Calculated properties

Task: estimate the DFT-LDA result for Y6Zn2AlIn3 (space group I4mm).
Answer: average DOS within approximately ±0.4 eV of the Fermi level 0.642 states/eV per atom

Q: What does GGA-PBEsol give for WPtCu (space group I4mm)?
A: The E_form is -0.06 eV per atom.